First-principles data

With DFT-r2SCAN, we obtain for ZnCo4Hf3 (R-3m, No. 166) (remark: without LO-TO splitting) a highest zone-center phonon of 222 cm⁻¹.